monoclinic HfO₂ (space group No. 14), S_{O}-Lu_{Hf} complex, charge 0, spin 1/2, on the O site with 3 Hf at a mean 2.08 Å, about C1 symmetry, nucleus: O with 3 Hf at 2.12 to 2.24 Å and 1 Lu at 2.29 Å, 2.89 Å from the atom with the most spin | DD-PBE0 on HSE06 geometries (remark: this charge is never the stable one) | ¹⁷O isotropic hyperfine coupling constant: -14.6 MHz | axial component of the ¹⁷O hyperfine tensor, (A∥ − A_iso)/2: -6.36 MHz | oxygen-17 quadrupole coupling constant (QCC): 0.28 MHz | Voronoi spin population of the atom: 0.042 electrons
alpha-Al₂O₃ (space group No. 167), Mg_{Al}-Cl_{O} complex, charge +1, spin 1/2, about C1 symmetry, nucleus: O with 3 Al at 1.85 to 1.96 Å and 1 Mg at 2.22 Å, 2.65 Å from the atom with the most spin | PBEsol on HSE06 geometries (remark: this charge is never the stable one) | ¹⁷O isotropic hyperfine coupling constant: -2.58 MHz | axial component of the ¹⁷O hyperfine tensor, (A∥ − A_iso)/2: -6.77 MHz | oxygen-17 quadrupole coupling constant (QCC): 2.84 MHz | Voronoi spin population of the atom: 0.041 electrons